DFT results

Ca4IrN3 [P21/m, #11] by r2SCAN+rVV10 => mean atomic volume 18 Å3/atom
LiTlCdO3 [C2/m, #12] by r2SCAN => D_calc 8.29 g/cm3, E_hull (compound itself excluded from the hull) 30 meV/atom, cohesive energy Ec 3.44 eV atom⁻¹
ScSbO3 [R-3, #148] by r2SCAN => mean atomic volume 17 Å3/atom
NaYPt2As2 [P63/mmc, #194] by r2SCAN => net spin moment 0.0 Bohr magnetons per atom
Hg2Zn2(SO4)3 [Cmcm] by the Bethe-Salpeter equation (on r2SCAN's bands) => lowest singlet exciton binding energy from the Bethe–Salpeter equation 0.513 eV
Mg2WTe2Cl4 [P3m1, #156] by an independent-particle absorption spectrum (r2SCAN+rVV10, shifted to HSE06's gap) => birefringence (λ = 589 nm) 0.708, index of refraction at 589 nm 2.86, calculated optical absorption edge minus bandgap 0.00 eV
LiNi2FeO4 [I4/mmm, #139] by r2SCAN+U => mean atomic volume 9 Å3/atom
Cs2LiGaF6 [P4/nmm, #129] by r2SCAN => net spin moment 0.0 Bohr magnetons per atom